[transition-state theory on rev-vdW-DF2//r2SCAN+rVV10] Cu2O(100) with a bridging OH density of 5.6 nm⁻², as a model of the native oxide on Cu, bis(ethylcyclopentadienyl)ruthenium adsorbed on a full inhibitor layer of (dimethylamino)trimethylsilane (bound by SiMe3(NMe2) + H* → SiC3H9* + C2H7N; 2.8 per nm²), 1.43 nm² supercell (remark: not checked against measurements; with estimated vibrations): log10 of the rate constant of molecular desorption in s⁻¹ (150 °C) = 12.0
[transition-state theory on HSE06-D3(BJ)//r2SCAN+rVV10] model SiOCH: methylated a-SiO2, 2.8 Si-CH3 nm⁻², 1.4 OH nm⁻², tricarbonyl(2,3-dimethylbutadiene)ruthenium adsorbed on a full inhibitor layer of bis(dimethylamino)dimethylsilane (bound by SiMe2(NMe2)2 + H* → SiC4H12N* + C2H7N; 0.7 per nm²), 1.45 nm² supercell (remark: not checked against measurements; one patch of a glass that a learned potential made; the slab may have a lower form; with estimated vibrations): log10 of the rate constant of molecular desorption in s⁻¹ (150 °C) = 11.8
[transition-state theory on r2SCAN+rVV10] Si(100)-(2×1) with two H per dimer, one on each dimer atom, tetrakis(dimethylamido)hafnium adsorbed on a full inhibitor layer of butylphosphonic acid (bound by BuPO3H2 + H* → PC4H10O3* + H2; 5.1 per nm²), less one molecule per cell,, 1.18 nm² supercell (remark: not checked against measurements; with estimated vibrations): log10 of the rate constant of molecular desorption in s⁻¹ (150 °C) = 12.4
[transition-state theory on optB88-vdW//r2SCAN+rVV10] pristine Ru(0001), NH3 adsorbed on a full inhibitor layer of bis(dimethylamino)dimethylsilane (bound by SiMe2(NMe2)2 → SiC6H17N2* + ½ H2; 1.9 per nm²), 1.57 nm² supercell (remark: r2SCAN+rVV10 missed its lab check on layers' densities and losses; the reference surface relaxed to a lower form): log10 of the rate constant of molecular desorption in s⁻¹ (150 °C) = 12.3
[transition-state theory on r2SCAN+rVV10] amorphous HfO2 with 6.7 OH/nm², full inhibitor layer of trimethylamine (bound by NMe3 → NMe3*), inhibitor coverage 1.7 nm⁻² (molecules), 1.19 nm² cell (remark: this method missed its lab check on layers' densities and losses; one more molecule would fit; one patch of a glass that a learned potential made; this layer may not form): log10 of the rate constant of molecular desorption in s⁻¹ (150 °C) = 10.2, log10 of the rate constant of molecular desorption in s⁻¹ (250 °C) = 11.5, log10 of the rate constant of molecular desorption in s⁻¹ (350 °C) = 12.4, log10 of the rate constant of molecular desorption in s⁻¹ (450 °C) = 13.0
[transition-state theory on rev-vdW-DF2//r2SCAN+rVV10] pristine W(110), isopropoxodimethylaluminium adsorbed on a full inhibitor layer of bis(dimethylamino)dimethylsilane (bound by SiMe2(NMe2)2 → SiC4H12N* + C2H6N*; 1.3 per nm²), 1.48 nm² supercell (remark: not checked against measurements; with estimated vibrations): log10 of the rate constant of molecular desorption in s⁻¹ (150 °C) = 12.9
[transition-state theory on HSE06-D3(BJ)//r2SCAN+rVV10] β-Si3N4(0001) with 6.0 Cl and 6.0 NH per nm², Mo(CO)6 adsorbed, 1.50 nm² cell (remark: not checked against measurements): log10 of the rate constant of molecular desorption in s⁻¹ (150 °C) = 12.4
[transition-state theory on optB88-vdW//r2SCAN+rVV10] pristine Mo(110), Mo(CO)6 adsorbed on a full inhibitor layer of HCOOH (bound by HCOOH → CHO2* + ½ H2; 7.2 per nm²), 1.54 nm² supercell (remark: not checked against measurements; with estimated vibrations): log10 of the rate constant of molecular desorption in s⁻¹ (150 °C) = 12.0, log10 of the rate constant of molecular desorption in s⁻¹ (250 °C) = 12.9
[transition-state theory on optB88-vdW//r2SCAN+rVV10] clean TiSi2(001) with the C54 structure, tetrakis(dimethylamido)hafnium adsorbed on a full inhibitor layer of bis(dimethylamino)dimethylsilane (bound by SiMe2(NMe2)2 → SiC4H12N* + C2H6N*; 1.3 per nm²), 1.57 nm² supercell (remark: not checked against measurements; the slab has a lower form; with estimated vibrations): log10 of the rate constant of molecular desorption in s⁻¹ (150 °C) = 9.8, log10 of the rate constant of molecular desorption in s⁻¹ (250 °C) = 11.6, log10 of the rate constant of molecular desorption in s⁻¹ (350 °C) = 12.8
[transition-state theory on rev-vdW-DF2//r2SCAN+rVV10] bare TiN(100) slab, bis(ethylcyclopentadienyl)ruthenium adsorbed on a full inhibitor layer of 1-hexyne (bound by BuCCH → C6H9* + ½ H2; 5.6 per nm²), less one molecule per cell,, 1.78 nm² supercell (remark: not checked against measurements; its electronic state is in doubt; with estimated vibrations): log10 of the rate constant of molecular desorption in s⁻¹ (150 °C) = 12.4
[transition-state theory on r2SCAN+rVV10] amorphous Al2O3 with 7.2 OH/nm², dicarbonyl(methylcyclopentadienyl)(nitrosyl)molybdenum adsorbed on a full inhibitor layer of aniline (bound by aniline + OH* → C6H6N* + H2O; 4.5 per nm²), 1.11 nm² supercell (remark: not checked against measurements; one patch of a glass that a learned potential made; the slab has a lower form; with estimated vibrations): log10 of the rate constant of molecular desorption in s⁻¹ (150 °C) = 12.2
[transition-state theory on optB88-vdW//r2SCAN+rVV10] hydroxylated monoclinic ZrO2(-111), with 4.5 bridging OH per nm², MoCl5 adsorbed on a full inhibitor layer of (dimethylamino)trimethylsilane (bound by SiMe3(NMe2) + H* → SiC3H9* + C2H7N; 3.0 per nm²), 1.33 nm² cell (remark: not checked against measurements; with estimated vibrations): log10 of the rate constant of molecular desorption in s⁻¹ (250 °C) = 12.6
[transition-state theory on optB88-vdW//r2SCAN+rVV10] amorphous Ta2O5 with 4.7 OH/nm², tricarbonyl(trimethylenemethane)ruthenium adsorbed on a full inhibitor layer of bis(dimethylamino)dimethylsilane (bound by SiMe2(NMe2)2 + H* → SiC4H12N* + C2H7N; 3.1 per nm²), less one molecule per cell,, 1.27 nm² supercell (remark: not checked against measurements; one patch of a glass that a learned potential made; the slab has a lower form; with estimated vibrations): log10 of the rate constant of molecular desorption in s⁻¹ (150 °C) = 10.6, log10 of the rate constant of molecular desorption in s⁻¹ (250 °C) = 11.9, log10 of the rate constant of molecular desorption in s⁻¹ (350 °C) = 12.8
[transition-state theory on r2SCAN+rVV10] pristine Co(0001), tricarbonyl(trimethylenemethane)ruthenium adsorbed on a full inhibitor layer of acetic acid (bound by AcOH → C2H3O2* + ½ H2; 6.8 per nm²), less one molecule per cell,, 1.47 nm² supercell (remark: not checked against measurements; with estimated vibrations): log10 of the rate constant of molecular desorption in s⁻¹ (150 °C) = 12.9
[transition-state theory on r2SCAN+rVV10] disordered RuO2 layer on Ru(0001), with 3.8 OH per nm² (a model of ruthenium's native oxide), tricarbonyl(trimethylenemethane)ruthenium adsorbed on a full inhibitor layer of (dimethylamino)trimethylsilane (bound by SiMe3(NMe2) + H* → SiC3H9* + C2H7N; 2.5 per nm²), 1.57 nm² cell (remark: not checked against measurements; one patch of a glass that a learned potential made; with estimated vibrations): log10 of the rate constant of molecular desorption in s⁻¹ (150 °C) = 12.4
[transition-state theory on optB88-vdW//r2SCAN+rVV10] Si0.5Ge0.5(100)-(2×1), with one H on each dimer atom, BCl3 adsorbed, 1.22 nm² cell (remark: not checked against measurements; one random arrangement of the alloy): log10 of the rate constant of molecular desorption in s⁻¹ (150 °C) = 12.1, log10 of the rate constant of molecular desorption in s⁻¹ (250 °C) = 12.7